Simulation summary

We ran PBEsol+D3 on Al3GaPSbAs2 [No. 6] (remark: doubtful: it includes the strain energy of another functional's geometry) and found that its mixing enthalpy with respect to Pm GaAl3PAs3 and Pm GaAl3PSb3 is 21.16 meV atom⁻¹.